Simulation summary

We ran GGA-PBEsol on ZrVN [P4/nmm] (constrained to the TaVN lattice) and found that its mean distance to the nearest neighbour is 2.083 Å and its mean distance from the Zr site to its 5 nearest neighbours is 2.177 Å.